First-principles data

At the r2SCAN+rVV10 level, the neutral V(Zr) defect (12-fold site) in Zr6FeZn [C2/m, No. 12] (supercell of 32 atoms) shows an electronic density of states near the Fermi level (within about 0.4 eV) of 1.016 states/eV per atom, a degree of spin polarisation around EF of -3.81 %, a net spin magnetization integrated over the cell of 4.457 μB and a largest local magnetic moment (spin contribution) of 2.203 μB.

At the AM05 level, Nb5Ru [Cmmm, No. 65] (remark: doubtful: it includes the strain energy of another functional's geometry) shows a formation energy of -0.1 eV/atom.

According to MACE-MPA-0 (machine-learned potential), RhIn2 [I4/mcm] has a B0 of 72 GPa.

At the r2SCAN+SOC level, the Al(Ga) defect (12-fold site) in SrCoGa5 [P4/mmm, No. 123] (1 out of 20) shows a substitutional energy of 0.3 eV.